Compound & Space group & Theory & Formation energy [eV per atom] \\
\hline
SnCs$_2$I$_3$Br$_3$ & Fmm2 & r2SCAN+rVV10 & -1.26 \\